Heusler InMnNi2, (1 1 0) facet, 6.3-Å-thick slab | PBEsol | DOS near EF (about ±0.2 eV): 0.663 states/eV per atom | spin polarization ratio near the Fermi energy: -22.10 % | maximum local spin moment: 3.731 μB
Zr-Ru-Ni compound Zr5Ru4Ni (P4/mmm) | PBEsol | DOS near EF (about ±0.2 eV): 0.614 states/eV per atom
iridium silicide (Ir3Si2) (P-3m1), (11-20) facet, 4.0-Å-thick slab | HSE12 | DOS near EF (about ±0.2 eV): 0.312 states/eV per atom
zirconium copper arsenide (Zr6CuAs2) (P-62m), (10-10) facet, 12.8-Å-thick slab | optPBE-vdW | DOS near EF (about ±0.2 eV): 1.046 states/eV per atom